Calculated properties

saddle point for the gas-phase ReF6 + AlH(CH3)2 → ReHF5 + Al(CH3)2F ligand-exchange reaction, doublet manifold, reaction step 1 of 2 | ωB97X-D3(BJ) | Al-F distance (bond that the reaction forms): 2.04 Å | Al-F Mayer bond order (bond that the reaction forms): 0.27